Simulation summary

| Compound | Symmetry | System | Functional | Remark | Result |
|---|---|---|---|---|---|
| Mn2Cu3Ni3 | No. 115 | - | DFT (PBE) | doubtful | density of states within about 0.2 eV of the Fermi energy 0.273 states/eV per atom; electron spin polarization in an energy window around EF 49.40 % |
| ordered Ba0.5Sr0.5RuO3 | No. 225 | - | LDA (VWN) | - | theoretical bandgap energy 0.00 eV |
| ordered ZnTe0.75Se0.25 | No. 215 | - | Stillinger-Weber (force field) | - | polycrystalline P-wave velocity 4.202 km/s; isotropic aggregate VS 2.147 km/s; Debye temperature from elastic wave velocities 239.1 K |
| ordered Sn0.5Ge1.5SiN4 | No. 6 | -0.5% strain applied along the [100] axis | DFT (PBEsol) | - | mean atomic volume 12.2 Å³/atom |
| MnRhNiSn | No. 216 | at a pressure of 10 GPa | DFT (PBEsol) | - | mean atomic volume 13.5 Å³/atom |
| GeTiCSn | No. 156 | - | PET-OMat-S (machine-learned potential) | without LO-TO splitting | top zone-centre optical mode 649 cm⁻¹ |
| NbZr2Mo3N6 | No. 156 | - | r2SCAN meta-GGA | - | theoretical bandgap energy 0.00 eV |
| Rb2Mg2SbBi | No. 99 | same cell size and shape as K2Mg2SbBi | DFT (PBE) | - | lowest q = 0 optical phonon frequency ν_opt (minus sign if imaginary) 57.55 cm⁻¹ |